NbNi₃(0 0 1) (No. 59), 9.0 Å film | r2SCAN | mean distance to the nearest neighbour: 2.461 Å | distance between the film's outermost nuclei: 7.300 Å | shortest distance between two atoms: 2.428 Å
Pt₃Ti, (100)-oriented film, about 8 Å thick, with Ir for the outermost Pt | PBEsol | mean distance to the nearest neighbour: 2.587 Å | height between the outermost atoms: 5.647 Å | distance from a replaced site to the nearest atom of the rest of the film: 2.538 Å
IrAu2Zn5 (I4/mmm), (100) surface, 8.0 Å film | r2SCAN | mean distance to the nearest neighbour: 2.547 Å | shortest distance between two atoms: 2.479 Å
Ni₂Se₃(0001) (No. 167), 7.8 Å film | PBEsol | mean distance to the nearest neighbour: 2.370 Å | distance between the film's outermost nuclei: 5.033 Å | shortest distance between two atoms: 2.355 Å
Ba2HgAsSb (P21/m), (100) surface, 15.3 Å film | HSE06 | mean distance to the nearest neighbour: 2.891 Å | distance between the film's outermost nuclei: 13.45 Å | shortest distance between two atoms: 2.572 Å
Al₃Co₂Ti₃(10-10) (No. 189), 17.4 Å film | r2SCAN | mean distance to the nearest neighbour: 2.501 Å | distance between the film's outermost nuclei: 16.21 Å | shortest distance between two atoms: 2.316 Å
Ni₂ScTi(1 1 0) (No. 123), 8.5 Å film | r2SCAN | mean distance to the nearest neighbour: 2.467 Å | distance between the film's outermost nuclei: 6.699 Å | shortest distance between two atoms: 2.379 Å
AuPt₂(1 1 0) (No. 139), 9.9 Å film | r2SCAN | mean distance to the nearest neighbour: 2.768 Å | distance between the film's outermost nuclei: 8.184 Å | shortest distance between two atoms: 2.726 Å
PS₃Zn (No. 2), two-dimensional crystal, 2 layers | HSE06+D3 | mean distance to the nearest neighbour: 2.070 Å | height between the outermost atoms: 10.92 Å | mean spacing of the layers: 6.788 Å
MgCoGe (P4/nmm), (100) surface, 17.3 Å film | r2SCAN | mean distance to the nearest neighbour: 2.453 Å | distance between the film's outermost nuclei: 15.82 Å | shortest distance between two atoms: 2.285 Å
GeNiV(0 1 0) (No. 11), 6.1 Å film | r2SCAN | mean distance to the nearest neighbour: 2.384 Å | distance between the film's outermost nuclei: 4.293 Å | shortest distance between two atoms: 2.306 Å
BaPdSn₃(1 0 0) (No. 107), 9.8 Å film | r2SCAN | mean distance to the nearest neighbour: 2.863 Å | distance between the film's outermost nuclei: 7.628 Å | shortest distance between two atoms: 2.580 Å
Cu₃Sn(1 0 0) (No. 139), 7.7 Å film | r2SCAN | mean distance to the nearest neighbour: 2.590 Å | distance between the film's outermost nuclei: 6.341 Å | shortest distance between two atoms: 2.551 Å
SrCaAg (C2/m), (001) surface, 14.5 Å film | r2SCAN | mean distance to the nearest neighbour: 3.100 Å | distance between the film's outermost nuclei: 13.35 Å | shortest distance between two atoms: 2.921 Å
GaIrMgTi(1 1 0) (No. 216), 19.7 Å film | r2SCAN | mean distance to the nearest neighbour: 2.632 Å | distance between the film's outermost nuclei: 19.28 Å | shortest distance between two atoms: 2.511 Å
Co₅Pt₂(0 0 1) (No. 12), 11.4 Å film | PBEsol | mean distance to the nearest neighbour: 2.441 Å | distance between the film's outermost nuclei: 10.05 Å | shortest distance between two atoms: 2.350 Å
BaCrCuTe₃(0 1 0) (No. 11), 6.3 Å film | r2SCAN | mean distance to the nearest neighbour: 2.733 Å | distance between the film's outermost nuclei: 4.936 Å | shortest distance between two atoms: 2.534 Å
CuGa₄Y₅(1 0 1) (No. 123), 6.8 Å film | r2SCAN | mean distance to the nearest neighbour: 2.873 Å | distance between the film's outermost nuclei: 5.883 Å | shortest distance between two atoms: 2.512 Å
RhSc₃(0 1 0) (No. 62), 4.2 Å film | r2SCAN | mean distance to the nearest neighbour: 2.531 Å | distance between the film's outermost nuclei: 3.140 Å | shortest distance between two atoms: 2.480 Å
Al₄Ge₂RhY(11-20) (No. 166), 8.2 Å film | r2SCAN | mean distance to the nearest neighbour: 2.530 Å | distance between the film's outermost nuclei: 6.524 Å | shortest distance between two atoms: 2.421 Å
AuMn₂N(11-20) (No. 166), 7.2 Å film | PBEsol | mean distance to the nearest neighbour: 2.085 Å | distance between the film's outermost nuclei: 5.727 Å | shortest distance between two atoms: 1.845 Å
Ga₂Ru₂V₃(10-11) (No. 166), 7.2 Å film | r2SCAN | mean distance to the nearest neighbour: 2.482 Å | distance between the film's outermost nuclei: 6.480 Å | shortest distance between two atoms: 2.422 Å
N₂TaW(1 1 0) (No. 36), 4.1 Å film | r2SCAN | mean distance to the nearest neighbour: 2.045 Å | distance between the film's outermost nuclei: 2.893 Å | shortest distance between two atoms: 2.006 Å
Co₈Si(1 1 0) (No. 139), 15.6 Å film | r2SCAN | mean distance to the nearest neighbour: 2.448 Å | distance between the film's outermost nuclei: 13.94 Å | shortest distance between two atoms: 2.439 Å